First-principles data

According to LDA on r2SCAN+rVV10 geometries, the 180° polarization domain wall on the (010) plane of orthorhombic ZrO₂ (space group No. 29, Pca2_1) (with the tetragonal pattern reversed and the polar layers shifted by half a cell, at +1% biaxial strain across the polar axis) (remark: not checked against measurements) has a domain-wall energy of 250.8 mJ/m² and an energy barrier for collective wall migration by one step (O remains in its cation tetrahedron) of 401.9 mJ/m².